At the r²SCAN+rVV10 level, an individual Se atom on a defect-free, free-standing trigonal prismatic (1H) MoS$_{2}$ monolayer (remark: bonds of the sheet break open; the guest pulls one of the sheet's atoms from its place; the atom probably desorbs more easily than it passes) shows a ZPE correction to the sheet-crossing activation energy from the adsorbed state of 0.02 eV.

At the r²SCAN+rVV10 level, one F atom on free-standing graphene with a four-atom hole (one C and its three neighbours) whose 6 rim atoms each carry one H (remark: only between two bound sites, not for getting free; leaving the opening costs more) shows a ZPE correction to the sheet-crossing activation energy from the adsorbed state of -0.04 eV.